[DFT-LDA] SrMoN3 in P1, Ge substituting for N (site 4 of 6), 1 in 18: net spin magnetic moment per cell = 0.927 μB, largest on-site spin moment = 0.245 μB
[DFT (PBEsol)] Ta3GeSi5, slab model of the (001) surface, about 13 Å thick ({0001} on the underlying hexagonal axes), with Ga for the outermost Si: ⟨dNN⟩ = 2.600 angstrom, z_max − z_min of the atomic positions = 11.48 angstrom, substituent–host NN distance in the slab = 2.718 angstrom
[rMS-RPBEl] Rh2CoAl in Fm-3m, (110)-oriented surface, 4.2 Å film: magnetic moment = 0.8 μ_B/atom
[r2SCAN meta-GGA] Cu2ZnSnSSe3 in P1, P substituting for S, 1 in 4: unit cell dimension a = 5.619 angstrom, b lattice parameter = 5.617 angstrom, c = 6.892 angstrom, average distance from the impurity site to the 4 nearest atoms = 2.304 angstrom, relative change in volume per atom = -0.027 %